Within PBE, manganese aluminum telluride (MnAl2Te4) (space group No. 121) (+1.8% shear, axes [001] and [100]) is found to have a calculated E_g of 0.75 eV.

Lu4Mn3O10 (space group I4/mmm) was studied in PBE+U, where its formation energy equals -2.81 eV/atom.